| Compound | Space group | Method | me* [m_e] |
|---|---|---|---|
| MgCdHg3S5 | R3m | r²SCAN | 0.08 |
| Ag2CdGeSe3Te | Cm | HSE | 0.09 |